Computed values

amorphous InGaZnO4 (cooled at 270 K/ps), Ga atom (bonded to 4 O at 1.79 to 1.87 Å), defect-free, quenched sample 4
functional: r²SCAN
remark: such values missed their lab check; a learned potential made the glass
quadrupole interaction constant C_Q of the ⁷¹Ga nucleus: -17.2 MHz
asymmetry η$_Q$ of the quadrupole coupling tensor: 0.61